Computed values

RPBE run on Mn diffusion along the Σ11 (113)[1-10] symmetric tilt grain boundary in fcc Ir (remark: the same calculation in r2SCAN missed its lab check) finished: Mn_Ir–V_Ir pair migration barrier along [11̄0] = 1.20 eV, Mn_Ir–V_Ir pair migration barrier along [332̄] = 2.26 eV